## bismuth indate (BiInO3) (Pnma), (1 0 0) surface plane, 6.1 Å thick
GGA-PBE results
valence band maximum below the vacuum level: 5.65 eV